First-principles data

adsorbate-free β-Ga2O3(010), surface Ga atom (bonded to 3 O, and to Cl of the adsorbate; 0.2 Å below the adsorbate-free surface's top heavy atom) beside reacted AlMe2Cl (split into CH3AlCl (on Ga and O) and CH3 (on Ga)), areal coverage of 0.73 per square nanometer by PBEsol ΔSCF on r2SCAN+rVV10 geometries (remark: its lab check passed, but had no case like this; the surface is metastable, as it has a lower form; its calibration, in a metal, may not carry over; other products may be lower) → E_B(Ga 2p3/2) (adsorbate-free surface E_vac = 0, calibrated to one experimental line) 1123.06 eV
bare GaN(10-10), surface Ga atom (bonded to 3 N, and to C of the adsorbate; 0.1 Å above the adsorbate-free surface's top heavy atom) beside intact adsorbed CO, coverage 1.01 per nm² by r2SCAN ΔSCF on r2SCAN+rVV10 geometries (remark: its lab check passed, but had no case like this; its calibration, in a metal, may not carry over) → E_B(Ga 2p3/2) (adsorbate-free surface E_vac = 0, calibrated to one experimental line) 1121.92 eV
clean GaAs(110), surface Ga atom (bonded to 3 As, and to C of the adsorbate; 0.3 Å below the adsorbate-free surface's top heavy atom) beside intact adsorbed AlMe3, areal coverage of 0.74 per square nanometer by PBEsol ΔSCF on r2SCAN+rVV10 geometries (remark: its lab check passed, but had no case like this; its calibration, in a metal, may not carry over) → E_B(Ga 2p3/2) (adsorbate-free surface E_vac = 0, calibrated to one experimental line) 1121.33 eV
bare Co(0001) slab, Ga atom (in ClGa; bonded to Cl, and to 3 Co of the surface) of reacted GaCl3 (split into ClGa (on Co) and 2 × Cl (on Co)), areal coverage of 1.19 per square nanometer by PBEsol ΔSCF on r2SCAN+rVV10 geometries (remark: its lab check passed, but had no case like this; its calibration, in a metal, may not carry over; other products may be lower) → E_B(Ga 2p3/2) (E_F = 0, calibrated to one experimental line) 1116.56 eV
hydroxylated α-Al2O3(0001) surface with 15.3 bridging OH groups per nm², Ga atom (in Cl5Ga2; bonded to 3 Cl, and to 3 O of the surface) of the adsorbed product of the step O-H* + Ga2Cl6 → O-Ga2Cl5* + HCl, areal coverage of 0.73 per square nanometer by PBEsol ΔSCF on r2SCAN+rVV10 geometries (remark: its lab check passed, but had no case like this; its calibration, in a metal, may not carry over; the product may have lower forms) → E_B(Ga 2p3/2) (adsorbate-free surface E_vac = 0, calibrated to one experimental line) 1122.06 eV
a-InGaZnO4 with OH coverage of 6.9 nm⁻², surface Ga atom (bonded to 4 O, and to O of the adsorbate; 1.0 Å below the adsorbate-free surface's top heavy atom) beside the adsorbed product of the step O-Ti(OiPr)3* + H2O → O-Ti(OH)(OiPr)2* + iPrOH (earlier: Ti(OiPr)4 binds at O-H and loses OiPr as iPrOH), areal coverage of 0.86 per square nanometer by HSE06 ΔSCF on r2SCAN+rVV10 geometries (remark: its lab check passed, but had no case like this; one small patch, and a learned potential made the glass; the surface is metastable, as it has a lower form; its calibration, in a metal, may not carry over; the product may have lower forms) → E_B(Ga 2p3/2) (adsorbate-free surface E_vac = 0, calibrated to one experimental line) 1122.18 eV